Simulation summary

Compound	Space group	Method	Volume-normalized absorption cross section of a small nanosphere in water (400–700 nm) [μm²/μm³]	Volume-normalized absorption cross section of a small nanosphere in water (700–1350 nm) [μm²/μm³]
Hf2TaNbC4	P2/m	r2SCAN	14	12
MgSnSb	Cm	r2SCAN+rVV10	6.6	2.5
NaAg2F4	I41/amd	r2SCAN	2.3	1.3
LaZn3Si2	C2/m	r2SCAN	12	4.2